Computed values

KRhO2 (R-3m) by r²SCAN → calculated minimum direct band gap 2.07 eV